Computed values

crystal  symmetry  case  functional  result
MnPt2Se6  C2/m  sheet, 1 layer  r2SCAN meta-GGA  total magnetic moment per atom 0.33 μB per atom
YRhBi2  P4/nmm  -  BEEF-vdW  N(E) within ~0.2 eV of EF 0.697 states/eV per atom